- benzene adsorbed on Mo(110), with half a layer of O in threefold hollows (2×1), coverage 0.89 per nm², intact: r2SCAN+rVV10 minimum nonbonded C(ads)···Mo(surf) distance 3.24 Å